DFT results

HSE06 predicts that Ba2Ca3Ge (space group R-3m, rhombohedral) has a calculated band gap of 0.0 eV.

HSE06 predicts that Zn7Se4S2Te (space group Cm) has a calculated band gap of 1.9 eV.

HSE06 gives WV2Ru5 (space group Fmm2, orthorhombic) a calculated band gap of 0.0 eV.

HSE06 gives ZnTe (zinc telluride) a calculated band gap of 2.2 eV. As measured, it has a band gap of 2.25 eV (sphalerite, at Γ).